First-principles data

[PBEsol] monoclinic Ag2ZnSnSTe3 (space group Cm, monoclinic), I-for-Te substitution (site 2 of 2), 1 in 12: substitution energy = -0.20 eV
[MACE-MPA-0 (machine-learned potential)] trigonal intermetallic Co2AuCu3Sn6 (space group P312, trigonal), Fe-for-Co substitution (next to 2 Cu and 6 Sn), 1 in 6: substitution energy = 0.61 eV
[PBEsol] monoclinic hafnium niobium titanium oxide (HfNb2TiO8) (space group Pm, monoclinic), Se-for-O substitution (site 1 of 8), 1 in 16: substitution energy = 3.36 eV
[SevenNet-0 (machine-learned potential)] rhombohedral lithium calcium magnesium chloride (Li2CaMgCl6) (space group R3, rhombohedral), Cu-for-Ca substitution, 1 in 4: substitution energy = 5.81 eV
[r2SCAN+D3(BJ)] Bi3TeS2 (space group P-3m1), P substituting for S (6-fold site), 1 in 12: substitution energy = 1.38 eV
[HSE06] Hf5N4 (space group R-3m), Ti substituting for Hf (site 1 of 3), 1 in 20: substitution energy = 0.05 eV
[r2SCAN+D3(BJ)] tetradymite-type Sb2SeTe2, Ti-for-Sb substitution, 1 in 14 (remark: doubtful): substitution energy = -1.80 eV
[PET-OMat-S (machine-learned potential)] orthorhombic Sc4Sb3Te (space group Cmmm, orthorhombic), In-for-Sc substitution (next to 5 Sb and 1 Te), 1 in 16: substitution energy = 2.58 eV
[SCAN+rVV10] Mg2RuH4 (space group Cmcm), Mn substituting for Ru, 1 in 8 (remark: doubtful: it includes the strain energy of another functional's geometry): substitution energy = 1.72 eV
[BEEF-vdW] monoclinic Cd2Zn2Se3Te (space group C2, monoclinic), As-for-Te substitution, 1 in 4: substitution energy = 1.49 eV
[PET-MAD-S 1.6 (machine-learned potential)] cubic niobium telluride (Nb3Te) (space group Pm-3n, cubic), Re-for-Nb substitution, 1 in 24: substitution energy = 1.48 eV
[SevenNet-l3i5 (machine-learned potential)] hexagonal sodium peroxide (space group P63/mmc, hexagonal), N-for-O substitution, 1 in 16: substitution energy = 2.28 eV
[r2SCAN+SOC] AgAu2InSb2 (space group P-4m2), Pb substituting for Ag, 1 in 4 (remark: doubtful: it includes the strain energy of another functional's geometry): substitution energy = 0.19 eV
[PET-MAD-S 1.6 (machine-learned potential)] tetragonal Ag2CuPS4 (space group I-4, tetragonal), Si-for-P substitution, 1 in 4: substitution energy = -1.26 eV
[PBEsol] tetragonal Ba2F2BrI (space group P4mm, tetragonal), S-for-Br substitution, 1 in 4: substitution energy = 2.86 eV
[r2SCAN+rVV10] cubic barium zirconium tin oxide (Ba2ZrSnO6) (space group Fm-3m, cubic), Bi-for-Sn substitution, 1 in 4: substitution energy = 3.69 eV